First-principles data

| formula | symmetry | case | theory | remark | result |
|---|---|---|---|---|---|
| Ga8 Ru3 Sc3 Zn1 | Pm3̄m, No. 221 | distant pair | PBEsol+DMFT | - | largest lasting moment of a d shell in the paramagnet 0.108 μB; largest instantaneous moment of a d shell 1.459 μB |
| (1 0 0) Ba2 Cu1 O3 surface | Immm, No. 71 | 5.6 Å thick film | PBEsol+DMFT | - | largest lasting moment of a d shell in the paramagnet 0.256 μB; largest instantaneous moment of a d shell 0.878 μB; mass enhancement of the quasiparticles 2.057 |
| Co5 Ru3 Si8 | R3, No. 146 | neutral Co vacancy (V_{Co}) (next to 7 Si), 32 atoms/cell | PBEsol+DMFT | - | largest lasting moment of a d shell in the paramagnet 0.319 μB; largest instantaneous moment of a d shell 1.401 μB |
| Heusler NbCo2Al | Fm-3m | Ga substituting for Al, 1 in 8 | PBEsol+DMFT | - | largest lasting moment of a d shell in the paramagnet 0.581 μB; largest instantaneous moment of a d shell 1.708 μB |
| chalcopyrite AgAlSe2 | I-42d | V substituting for Ag, 25% V | PBEsol+DMFT | - | largest lasting moment of a d shell in the paramagnet 3.813 μB; largest instantaneous moment of a d shell 3.870 μB |
| sulfuric anhydride (SO₃) | P2₁/c, No. 14 | Ni on the S site (Ni_{S}), 1 in every 8 substituted | PBEsol+DMFT | - | largest lasting moment of a d shell in the paramagnet 0.166 μB; largest instantaneous moment of a d shell 1.290 μB |
| Ba1 Pd6 Si4 | P6̄m2, No. 187 | neutral Pd vacancy (V_{Pd}) (11-fold site), 33 atoms/cell | PBEsol+DMFT | - | largest lasting moment of a d shell in the paramagnet 0.025 μB; largest instantaneous moment of a d shell 0.742 μB |
| Ag3 F7 Fe1 | Cmmm, No. 65 | - | PBEsol+DMFT | not the ground state | largest lasting moment of a d shell in the paramagnet 4.818 μB; largest instantaneous moment of a d shell 4.835 μB |